Computed values

Hg2BeS3 in Imm2 by DFT (PBEsol) → bulk modulus 69 GPa
ZnPt3Ca2 in R-3m by HSE06 hybrid DFT → bulk modulus 116 GPa
AlGa2B2P5 in R3m by PET-OMAD-S (machine-learned potential) → bulk modulus 101 GPa
ordered Mo0.25W0.75N in Amm2 by DFT (PBEsol) → bulk modulus 395 GPa
CdPb2S2Se in P-3m1 by DFT (PBEsol) → bulk modulus 65 GPa
NiRuW2 in I4/mmm by DFT (PBEsol) → bulk modulus 310 GPa
SrTiNiAs2 in I-4m2 by PET-OMat-S (machine-learned potential) → bulk modulus 65 GPa
ZnSc2SSe3 in P1 by DFT (PBEsol) → bulk modulus 27 GPa